Computed values

Formula, Symmetry, Theory, Highest Ti on-site moment magnitude within atom-centered spheres [Bohr magnetons]
BaO12Ti6, P-1, HSE06, 0.58